Q: What does r2SCAN+D3(BJ) give for SbS₂ in C2/m (+0.5% biaxial strain parallel to (001))?
A: The mean atomic volume is 23 Å³ per atom.

Q: What does DFT (PBEsol) give for Cu₂Ga₂Se₃S in C2?
A: The B0 is 74 GPa.

Task: estimate the LDA (VWN) result for wurtzite GaN in P63mc (+2% biaxial strain in the (10-10) plane).
Answer: calculated E_gap 1.6 eV
In the lab, unstrained GaN (wurtzite, P63mc) shows a band gap of 3.4 eV (at Γ).

Task: estimate the rigid-ion Morse (force field) result for CaMgO₂ in P3₁21.
Answer: min. optical phonon freq. at Γ (imag. as negative) -62.04 cm-1

Q: What does SCAN give for RaNiBr₆ in R-3m (remark: doubtful: it includes the strain energy of another functional's geometry)?
A: The enthalpy of formation is -1.2 eV atom⁻¹.

Q: What does hybrid DFT (HSE06) give for YScIn₂N₄ in Pmm2 (under uniaxial strain of -3% in the [001] direction, other dimensions fixed)?
A: The calculated E_gap is 2.7 eV.

Task: estimate the DFT (r2SCAN) result for TaIrRhNi in Pmmm (cell parameters taken from HfIrRhNi).
Answer: calculated E_gap 0.0 eV

Task: estimate the r2SCAN+rVV10+SOC result for MoW₃N₈ in P-6m2.
Answer: hole effective mass mh* harmonically averaged over directions 0.387 mₑ and ΔE_mix vs. P-6m2 MoN₂ and P-6m2 WN₂ -1.395 meV per atom